Simulation summary

ordered Sn0.5Ge0.1875Si0.3125 (space group Pm), Ga replacing Sn (site 2 of 8), 1 in 16; r2SCAN; substitution energy -0.33 eV
Sb2AsS2 (space group C2/m), Au replacing Sb (3-fold site), 1 in 12; rVV10; substitution energy 1.51 eV
alpha-quartz GeO2 (space group P3121), Zn replacing Ge, 1 in 9; r2SCAN+rVV10; substitution energy 5.61 eV
Al7P3As4 (space group R3m), Si substituting for Al (site 2 of 7), 1 in 21; HSE06 (remark: doubtful: it includes the strain energy of another functional's geometry); substitution energy 2.36 eV
SrMo2Si2C (space group P4/mmm), P replacing C, 1 in 4; r2SCAN; substitution energy 0.22 eV
TiIrRhIn (space group I-4m2), Mg replacing In, 1 in 8; HSE06; substitution energy -0.19 eV
Hg2GeSiAs4 (space group I-4), Ga replacing Hg (site 1 of 2), 1 in 8; HSE06 (remark: doubtful: it includes the strain energy of another functional's geometry); substitution energy -0.07 eV
Ba2MgAl7 (space group P-4m2), Pb substituting for Mg, 1 in 4; PET-OMat-S (machine-learned potential); substitution energy 0.05 eV
TiMo5Al2 (space group P-4m2), Si replacing Al, 1 in 8; SevenNet-0 (machine-learned potential); substitution energy -0.69 eV
Pt3SSe3Te2 (space group Cm), Br replacing Te (site 2 of 2), 1 in 12; rVV10; substitution energy 0.11 eV
Nb2C (space group Pnma), Ti replacing Nb (site 2 of 2), 1 in 16; r2SCAN; substitution energy -0.08 eV
Ba2Si (space group P31m), Ga replacing Si (3-fold site), 1 in 9; MACE-MPA-0 (machine-learned potential); substitution energy 0.31 eV